Computed values

With LDA, we obtain for FeNbS2Te2 (P-6m2) a density of states within about 0.2 eV of the Fermi level of 1.022 states/eV per atom, a spin polarisation near the Fermi level of -7.34 % and a largest spin moment on one atom of 1.019 μB. Calculations on Mo2NbN3 (#174) (uniaxial [0001] strain of +0.75%) with revTPSS yield a density of states within about 0.2 eV of the Fermi level of 0.799 states/eV per atom.